Simulation summary

Nb4GeC2S (space group P-6m2) by DFT (r2SCAN) -> permittivity at 633 nm (ε1) -4.6, permittivity at 633 nm (ε2) 19
GaGe3Ni4 (space group #26) by DFT (r2SCAN) -> permittivity at 633 nm (ε1) -1.3, permittivity at 633 nm (ε2) 17